one HF molecule on free-standing pristine hexagonal bilayer SiO2, in its physisorption well
functional: r2SCAN+rVV10
distance of its centre of mass from the sheet's mid-plane: 3.77 Å
angle between the line from the molecule's F to its H and the normal that points away from the sheet: 117 degrees
Bader charge of the molecule: -0.03 e
shortest distance from the molecule's H to the sheet's O: 1.86 Å
F-H bond length in the molecule: 0.939 Å
largest displacement of an atom of the sheet: 0.17 Å

O₂* on Ni/Si-terminated NiSi(111)
functional: rev-vdW-DF2
shortest bond from adsorbate O to surface Si: 1.70 Å
O-O bond length within the adsorbate: 1.51 Å